| compound | space group | case | lab value | method | result |
|---|---|---|---|---|---|
| CaZrIr2 | P4/mmm | (110) surface, 9.1 Å film | - | v2-sregTM | work function φ 3.8 eV |
| wurtzite aluminum arsenide | - | (112̄0) slab, 18.0 Å film | AlAs (F-43m): electron affinity 3.5 eV (300 K) | r²SCAN | electron affinity 3.7 eV |